Simulation summary

Calculations on Zn2Ge2SbP3 (C2) with r²SCAN yield an effective mass of electrons of 0.20 m_e.
Calculations on monoclinic CaMnZnP2 (calcium manganese zinc phosphide) (P21/m, No. 11) with r²SCAN yield an effective mass of electrons of 0.76 m_e.